Calculated properties

## monoclinic Ga2O3, antimony incorporated on the gallium sublattice (SbGa), Wyckoff letter i, multiplicity 4, bonded to 6 O, mean bond length 2.00 Å
DD-RSH-CAM results
nearest-neighbour Sb–O distance, charge state +2: 1.95 angstrom
Sb off-site displacement, q = +2: 0.04 angstrom
nearest-neighbour Sb–O distance, charge state 0: 2.18 angstrom
Sb off-site displacement, q = 0: 0.10 angstrom